DFT results

The (20-21) surface of Ni6HfSi4 in P-6m2 (spin polarization neglected) was studied in r2SCAN, where its surface energy equals 1.88 J/m2. Within HSE06, ordered WTe1.5Se0.5 in P63/mmc is found to have a computed least direct gap of 1.24 eV and a computed band gap with spin-orbit coupling of 0.96 eV. Within r2SCAN, Cu3Pt6Ti7N3 in Pm-3m is found to have a volume of 13.0 Å³/atom. GaNaSb2 in P42/mnm was studied in HSE06, where its computed band gap equals 0.58 eV.